First-principles data

| Compound | Space group | System | Method | Result |
|---|---|---|---|---|
| Sc2Mn2CSi2 | I4/mmm | - | BEEF-vdW | density of states N(E) averaged over approximately EF ± 0.4 eV 0.798 states/eV per atom; spin polarization P close to the Fermi level -1.31 %; largest on-site spin moment 0.705 μ_B |
| Ag2Cu3Al2 | P3m1 | In substituting for Al (site 3 of 4), 25% In | DFT-HSE06 | density of states N(E) averaged over approximately EF ± 0.4 eV 0.209 states/eV per atom |
| Fe3PtPd3Ni5 | Pm | neutral antisite Ni on the Pd sublattice (NiPd) (next to 4 Fe, 3 Ni, 3 Pd and 2 Pt), periodic cell with 24 atoms | DFT-PBEsol | density of states N(E) averaged over approximately EF ± 0.4 eV 0.924 states/eV per atom; spin polarization P close to the Fermi level -58.78 %; net spin magnetization integrated over the cell 27.82 μ_B; largest on-site spin moment 3.090 μ_B |
| Nb5SnGe2 | Fmmm | Ta substituting for Nb (site 2 of 3), 1 in 20 | DFT-r2SCAN | density of states N(E) averaged over approximately EF ± 0.4 eV 0.418 states/eV per atom |
| Y2RuPt3Ga4 | P-4m2 | neutral antisite Ru on the Pt sublattice (RuPt) (5-fold site), periodic cell with 40 atoms | optB86b-vdW | density of states N(E) averaged over approximately EF ± 0.4 eV 0.521 states/eV per atom |
| Ca6Au5Cu | Cmmm | neutral Cu interstitial, 36-atom cell | DFT-PBEsol | density of states N(E) averaged over approximately EF ± 0.4 eV 0.606 states/eV per atom |
| NbV7Pd | Imm2 | - | WC | density of states N(E) averaged over approximately EF ± 0.4 eV 1.096 states/eV per atom |
| Mg4IrRhSn2 | P-6m2 | neutral antisite Rh on the Ir sublattice (RhIr), periodic cell with 32 atoms | DFT-r2SCAN | density of states N(E) averaged over approximately EF ± 0.4 eV 0.378 states/eV per atom |
| Ca2PtNi3 | R-3m | neutral N at an interstitial site (N_i), periodic cell with 24 atoms | DFT (LDA) | density of states N(E) averaged over approximately EF ± 0.4 eV 0.671 states/eV per atom |
| Fe7B3 | P63mc | neutral C at an interstitial site (C_i), periodic cell with 40 atoms | OFR2 | density of states N(E) averaged over approximately EF ± 0.4 eV 0.699 states/eV per atom; spin polarization P close to the Fermi level -35.35 %; net spin magnetization integrated over the cell 54.88 μ_B; largest on-site spin moment 2.336 μ_B |
| Ir3PtCu4 | C2/m | - | DFT-HSE06 | density of states N(E) averaged over approximately EF ± 0.4 eV 0.780 states/eV per atom |
| MnGa3 | P42/mnm | - | PBEsol+SOC | density of states N(E) averaged over approximately EF ± 0.4 eV 0.381 states/eV per atom; largest on-site spin moment 0.956 μ_B; maximum magnitude of the site-projected orbital moment 0.011 μ_B |